DFT results

Compound & Symmetry & System & Method & Remark & Substitution energy [eV] \\
\hline
Zr$_2$VPdN & P4/mmm & carbon at the nitrogen position, 1 in 6 & PBEsol & doubtful & 2.2 \\